DFT results

Formula & Theory & Result \\
\hline
Fm-3m Ag(100) on Cmcm Nb2B3(010) & r2SCAN+rVV10 & work of separation (WoS) 2.56 J/m²; minimum distance across the interface d_min 2.74 angstrom; junction contact potential 0.19 eV \\
PrOBr (001) on a Cu3TaTe4 (100) substrate & r2SCAN+rVV10 & work of separation (WoS) 0.51 J/m²; minimum distance across the interface d_min 2.52 angstrom; interfacial dipole 0.23 eV \\
Mg (0001) bonded to TaC (001) (rock salt type) & r2SCAN+rVV10 & interfacial cleavage energy 1.64 J/m²; work of adhesion (capped at twice the metal surface energy) 1.33 J/m²; contact angle (CA) 0 deg; vertical distance across the interface 2.30 angstrom \\
hexagonal NbN (10-10) on a ZrSi2 (010) substrate & r2SCAN+rVV10 & work of separation (WoS) 2.89 J/m²; minimum distance across the interface d_min 2.14 angstrom \\